Calculated properties

| Compound | Space group | Theory | Formation energy [eV per atom] |
|---|---|---|---|
| triclinic Pd2CrO6 | #2 | r2SCAN+rVV10 | -1.0 |